{"compound": "Ge(100)-(2×1), with one H on each dimer atom", "system": "band of the antisymmetric C-H stretch of CH3 bonded to C (6 modes per cell) at the reacting site after the step Ge-H* + Hf(NEtMe)4 → Ge-Hf(NEtMe)3* + HNEtMe, 1.3 nm² cell", "method": "PBEsol", "remark": "not checked against measurements; the product may have lower forms", "IIR per cell (E ⊥ surface) [km/mol]": 20}
{"compound": "otherwise H-passivated (111) surface of Si", "system": "band of the antisymmetric Si-Cl stretch of Cl bonded to Si (one mode per cell) at the reacting site after the step SiH2Cl2(g) → SiHCl2* + H* (at two neighbouring top atoms (bare Si and bare Si)), A_cell = 1.2 nm²", "method": "PBEsol", "remark": "not checked against measurements; the product may have lower forms", "IIR per cell (E ⊥ surface) [km/mol]": 0.0}